Computed values

cubic LuAgZn2 intermetallic (Fm-3m, cubic) was studied in WC (remark: doubtful: it includes the strain energy of another functional's geometry), where its heat of formation equals -0.26 eV per atom. rhombohedral calcium iridium germanide (CaIrGe2) (R-3m, rhombohedral) (lattice parameters set to SrIrGe2 values) was studied in MACE-MPA-0 (machine-learned potential), where its lowest q = 0 optical phonon frequency ν_opt (minus sign if imaginary) equals 38.24 cm⁻¹. NbNiCuAl (F-43m) was studied in HSE06, where its lowest q = 0 optical phonon frequency ν_opt (minus sign if imaginary) equals 139.9 cm⁻¹. trigonal rubidium lithium tin chloride (RbLiSnCl6) (P312, trigonal) (at 2 GPa) was studied in r2SCAN+D3(BJ) (remark: without LO-TO splitting), where its ω_max(Γ) equals 342 cm⁻¹. trigonal MgLaAlPb2 intermetallic (P3m1, trigonal) was studied in PBEsol, where its density of states N(E) averaged over approximately EF ± 0.2 eV equals 0.186 states/eV per atom. tetragonal magnesium silver tin selenide (MgAg2SnSe4) (I-42m, tetragonal) was studied in SevenNet-l3i5+D3(BJ) (machine-learned potential), where its atomic volume equals 27.2 Å³ per atom. Within GFN1-xTB (tight binding), tetragonal Ge3Si2C (I-4m2, tetragonal) (-1% (001) biaxial strain) is found to have an atomic volume of 19.5 Å³ per atom. Within HISS+SOC, Pd7Zn (Fm-3m) is found to have a density of states N(E) averaged over approximately EF ± 0.2 eV of 0.959 states/eV per atom.